Crystal; Space group; Case; Theory; Remark; Result
thermal ALD cycle NbI5 → purge → SiH4 → purge for NbSi2 on the Si-terminated (10-12) surface of NbSi2; -; doses: 10 Pa for 2 s then 100 Pa for 10 s, with 5 s purges; a mean-field microkinetic model on r2SCAN+rVV10//rev-vdW-DF2 (worse than guessing on published processes); "this model missed its lab check; saturation is unsure, as dense layers rebuild the surface; self-limited growth, off the film's composition; the outcome rests on a by-product's vapour pressure, which is very unsure"; "net Nb deposition per ALD cycle at 100 °C 0.55 atoms/nm²; net Si deposition per ALD cycle at 100 °C 0.34 atoms/nm²"
cubic Al2Ta3C; P4_132, cubic; r2SCAN structure; HSE06 + Boltzmann transport with a constant relaxation time; the same calculation in r2SCAN missed its lab check on Hall coefficients for a constant mean free path; ordinary R_H at 295 K (low-field limit, negative if electron-like) -8.68 ×10⁻¹⁰ m³/C
elementary step CHCH(CH)O* + O* → CHCH(C)O* + OH* on Ir(211); -; -; optB88-vdW//rev-vdW-DF2; not checked against measurements; Δ_rE for separately adsorbed species 0.32 eV
gaseous TaO(NH2); -; name: amidooxotantalum; ωB97X-D3(BJ); -; "vibrational zero-point energy 0.755 eV; harmonic frequency of the softest vibrational mode 206 1/cm; harmonic wavenumber of the highest-frequency mode 3675 1/cm"
gaseous SeH(OMe); -; name: hydrido(methoxo)selenium; binary-encounter-Bethe (BEB) theory on Hartree-Fock orbitals with an ωB97M-V threshold; not checked against measurements; "electron-impact TICS at 70 eV 8.52 Å²; electron-impact TICS at 100 eV 8.28 Å²; electron-impact TICS at 200 eV 6.55 Å²; electron-impact TICS at 500 eV 3.84 Å²; electron-impact TICS at 1000 eV 2.32 Å²"
gaseous RhH(PF3)3; -; name: hydridotris(trifluorophosphine)rhodium; binary-encounter-Bethe (BEB) theory on Hartree-Fock orbitals with an ωB97M-V threshold; "not checked against measurements; Hartree-Fock's electronic state may differ from DFT's"; "peak total electron-impact ionisation cross-section 19.8 Å²; electron energy at which the ionization cross section peaks 108 eV"
gaseous Pt(NH2)2Cl2(CO); -; -; ωB97X-D3(BJ); -; net dipole moment 1.24 D
gas-phase dissociative electron attachment e⁻ + SnEt2 → SnEt⁻ + C2H5; -; -; ωB97M-V//ωB97X-D3(BJ); not checked against measurements; thermodynamic threshold (T = 0 K) 1.28 eV
InGaZnO4; P2/m; Co on Ga's site, with its cations ordered, in its lowest form at each charge; HSE06; "the spin is unsure; the supercell may bias an open shell's anisotropy; not checked against measurements"; "lowest principal value of the force dipole tensor at defect charge q = +1, Fermi level at the top of the valence band (positive when it dilates the crystal) -1.3 eV; P_2 (principal elastic dipole components ordered P_1 ≤ P_2 ≤ P_3, positive = expansive), q = +1, E_F = E_VBM -1.0 eV; highest principal component of the elastic dipole tensor, P_max (charge state +1, Fermi level at the valence band maximum, positive for expansion of the host) 0.6 eV"
a-SiO2 with free OH at 1.4 per nm²; -; top Si atom (originally bonded to 4 O) carrying 1 OiPr (the surface has 1 H on its O atoms), 1.45 nm² cell; r2SCAN+rVV10; "one patch of a glass that a learned potential made; the site is in a strained three-membered ring; the surface is metastable, as it has a lower form"; "Bader partial charge on the silicon atom 3.34 e; overall QTAIM (Bader) charge of the ligands -0.82 e; Δz(Si), outward positive -0.34 angstrom; shortest bond distance from the Si atom to the surface 1.61 angstrom; number of unbroken bonds between the Si atom and the surface 2"
adsorbed SiH2I2 on bare Mo(110); -; coverage 0.89 per nm², reacted: split into Si (on Mo), 2 × H (on Mo) and 2 × I (on Mo), 2 Si-H and 2 I-Si bonds opened; r2SCAN+rVV10; -; "net atomic (Bader) charge on the original adsorbate atoms -2.22 e; change in surface work function due to the adsorbate -0.34 eV"
amorphous In-Zn oxide (In:Zn = 5:1); -; "O atom (bonded to 3 In; 3.50 Å from the defect) at an O vacancy (charge +2; the missing O was bonded to 2 In and 1 Zn; nearest metals In at 1.9 Å, Zn at 2.0 Å, In at 2.2 Å, In at 3.0 Å and In at 3.2 Å)"; r2SCAN; "not checked against measurements; a learned potential made the glass; the structure isn't a minimum in HSE06; without the cell's charged background, about 0.2 eV higher per unit of positive charge; with the core hole its sign may differ"; "initial-state contribution to the O 1s binding energy shift from the average over O atoms in the defect-free film -0.08 eV; O 1s BE shift (initial state only, same atom, defective minus pristine) -0.02 eV"
t-HfO2 (101) slab in vacuum (P42/nmc, 6 cation layers); -; indexed on a 3.6 × 3.6 × 5.2 Å cell, bare, doped with 1 Y for Hf and 1 interstitial H per 45 Å² cell, dopants in the outermost cation layer; r2SCAN+rVV10; "not checked against measurements; the doped film is only metastable; the k-mesh can miss a band edge"; "ionisation energy at the face closer to the dopants 5.69 eV; far-side ionization potential (IP) 7.16 eV; E_vac − E_CBM at the surface near the dopants 1.10 eV; electron affinity (EA) at the face farther from the dopants 2.56 eV; computed band gap (counting any surface states) 4.60 eV"
substrate-free film of 5 cation layers cut parallel to (10-10) from a wurtzite-type AlN crystal (P63mc); -; bare; PBEsol on r2SCAN+rVV10 geometries; not checked against measurements; "surface formation energy (mean of both faces) 2.39 J m⁻²; energy relative to bulk wurtzite (P63mc) 460.6 meV per cation; magnitude of the vacuum-level offset between the two faces 0.00 eV"
amorphous Al2O3 with 7.2×10¹⁴ OH/cm²; -; "reaction O-H* + MoO2Cl2 → O-MoO2Cl* + HCl at a full inhibitor layer of iodoethane (bound by EtI + H* → C2H5* + HI; 4.5 per nm²), 1.11 nm² cell"; HSE06-D3(BJ)//r2SCAN+rVV10; "not checked against measurements; one patch of a glass that a learned potential made; the separated products may be too high; the slab has a lower form"; ΔE_rxn (separated reactants → separated products) -0.52 eV
an O vacancy near the interface of nitrided SiO2 on the polar faces of 4H-SiC; -; 3.0 Å into the amorphous SiO2 from interface 1, the Si face, (0001), of 4H-SiC against nitrided SiO2, at a site bonded to 2 Si; HSE06; "one site in one model; a metastable level; a lower state of another sort isn't counted; this method missed its lab check"; "Fermi level above the 4H-SiC VBM at which charge states +2 and +1 have equal formation energy 1.22 eV; thermodynamic charge-transition level ε(+2/+1) below the conduction-band minimum of 4H-SiC 1.91 eV; (+2/+1) charge transition level above the a-SiO2 VBM 3.75 eV; E_CBM(a-SiO2) − ε(+2/+1) 3.72 eV"